Computed values

According to r²SCAN+rVV10, Mg2ZrN2 [P-3m1] has an incompressibility of 121 GPa.

At the G0W0 from r²SCAN, with spin-orbit coupling where it matters, averaged at 300 K, over all directions level, Ag2InGaSe4 [I-4] shows a G0W0 avg. electron mass m* of 0.111 m_e.

According to r²SCAN, Zr2Ti2C3 [C2/m] has a V/N of 13.4 Å3/atom.

According to r²SCANh, CdAlSbTe [Pca2_1] has a heat of formation of -0.45 eV per atom.

According to r²SCAN, La3Sn7 [Cmmm] has a magnetic moment of 0.00 μB per atom.

According to r²SCAN, Y2TeSe2 [Immm] (temperature: 600, carriers: holes, doping: 19) has an AMSET hole mobility along the second-best axis at 600 K of 9 cm²/(V s), a polar optical phonon (POP) fraction of intrinsic hole scattering at 600 K of 98 %, a hole POP scattering rate at 600 K (undoped crystal) of 285.1 per ps, a hole drift mobility μ computed using AMSET at a carrier density of 10¹⁹ cm⁻³ and 600 K of 8 cm²/(V s), an AMSET electrical conductivity at 600 K for a hole concentration of 10¹⁹ cm⁻³ of 13 S/cm and a maximum p-type power factor along the best axis at 600 K from AMSET of 8.4 μW/(cm K²).

According to r²SCAN, ScHf2N3 [C2/m] has a G of 186 GPa and a Young's modulus of 450 GPa.

According to r²SCAN, Ba5Nb3O13 [P6_3/m] has a V/N of 19.3 Å3/atom.